formula & symmetry & case & method & remark & γ$_{surf}$ [J m⁻²] \\
\hline
tetragonal CoZrGe & P4/nmm, no. 129 & (100) surface, d$_{slab}$ = 13.3 Å & PET-OMat-S (machine-learned potential) & - & 1.90 \\
HfMnIr2 & Fm-3m & (110) surface, 6.7 Å film & r²SCAN & - & 2.23 \\
Ru5Pt & P-6m2 & (11-20) surface, 5.4 Å film & LDA & doubtful: it includes the strain energy of another functional's geometry & 3.78 \\
trigonal NbTa$_2$ & P$\bar{3}$m1, no. 164 & (10$\bar{1}$0) surface, d$_{slab}$ = 16.1 Å & SCAN & - & 2.83 \\
tetragonal Pd$_2$Ti$_3$Hf & P4mm, no. 99 & (110) surface, d$_{slab}$ = 6.6 Å & SevenNet-l3i5 (machine-learned potential) & - & 1.33 \\
monoclinic barium metatantalate (BaTa$_2$O$_6$) & C2/m, no. 12 & (110) surface, d$_{slab}$ = 14.3 Å & SG4 & doubtful: it includes the strain energy of another functional's geometry & 0.61 \\
hexagonal Ni$_6$YGe$_6$ & P6/mmm, no. 191 & (10$\bar{1}$1) surface, d$_{slab}$ = 11.5 Å & PET-OMat-S (machine-learned potential) & - & 1.09 \\
lithium aluminum diselenide & No. 122 & (110) surface plane, film thickness 6.2 Å & GGA-PBEsol & - & 0.55 \\
orthorhombic AlGaBAs$_3$ & Imm2, no. 44 & (100) surface, d$_{slab}$ = 3.8 Å & HISS & doubtful: it includes the strain energy of another functional's geometry & 0.63 \\
orthorhombic GaNiYb & Pnma, no. 62 & (001) surface, d$_{slab}$ = 7.3 Å & r²SCAN & - & 1.39 \\
cubic dinickel silicide (Ni$_2$Si) & Fm$\bar{3}$m, no. 225 & (111) surface, d$_{slab}$ = 9.1 Å & r²SCAN & - & 1.55 \\
In4GaP4As & Imm2 & (010) surface, 8.2 Å film & HISS & doubtful: it includes the strain energy of another functional's geometry & 0.74 \\
monoclinic MoWZrN$_2$ & Cc, no. 9 & (010) surface, d$_{slab}$ = 7.8 Å & HSE & doubtful: it includes the strain energy of another functional's geometry & 2.56 \\
orthorhombic Zn$_2$Ni$_3$La & Cmcm, no. 63 & (110) surface, d$_{slab}$ = 6.1 Å & GGA-PBEsol & - & 1.42 \\
monoclinic Ga$_2$In$_2$La$_3$ & C2/m, no. 12 & (010) surface, d$_{slab}$ = 6.2 Å & BEEF-vdW & doubtful: it includes the strain energy of another functional's geometry & 0.91 \\
trigonal Li$_6$NCl$_3$ & P$\bar{3}$m1, no. 164 & (11$\bar{2}$0) surface, d$_{slab}$ = 3.6 Å & PET-OMat-S (machine-learned potential) & - & 0.28 \\
tetragonal Zn$_2$AuMg & I4/mmm, no. 139 & (100) surface, d$_{slab}$ = 10.1 Å & r²SCAN & - & 1.08 \\
Bi2SbTe & R-3m & (10-10) surface, 4.0 Å film & GGA-PBEsol & - & 0.44 \\
tetragonal AlZn$_2$SrSi & I4mm, no. 107 & (100) surface, d$_{slab}$ = 10.6 Å & LDA & doubtful: it includes the strain energy of another functional's geometry & 1.08 \\
trigonal AlMo$_2$WN$_4$ & P3m1, no. 156 & (11$\bar{2}$0) surface, d$_{slab}$ = 5.9 Å & r2SCAN+SOC & doubtful: it includes the strain energy of another functional's geometry & 1.36 \\
monoclinic Ru$_6$Ta$_5$Zr & P2/m, no. 10 & (001) surface, d$_{slab}$ = 6.8 Å & r²SCAN & - & 2.35 \\
orthorhombic Mo$_2$WVSi$_8$ & Cmm2, no. 35 & (010) surface, d$_{slab}$ = 7.8 Å & r²SCAN & - & 2.41 \\
monoclinic Ru$_2$V$_5$ & C2/m, no. 12 & (100) surface, d$_{slab}$ = 9.3 Å & PET-MAD-S 1.6 (machine-learned potential) & - & 3.31 \\
rhombohedral silver gallium telluride (AgGaTe$_2$) & R3m, no. 160 & (11$\bar{2}$0) surface, d$_{slab}$ = 11.1 Å & PBEsol+D3 & doubtful: it includes the strain energy of another functional's geometry & 0.35 \\